First-principles data

SiO2(101) surface (α-cristobalite) bearing 4.9 OH/nm² as single silanols, reaction O-TaCl4* + BH3 → O-TaHCl3* + BH2Cl (ligand swap with a co-reactant; following O-H* + TaCl5 → O-TaCl4* + HCl; the grafted Ta is bonded to one O and one OH of the surface), 1.63 nm² cell; r2SCAN+rVV10; length of the new Ta-H bond in the product 1.73 Å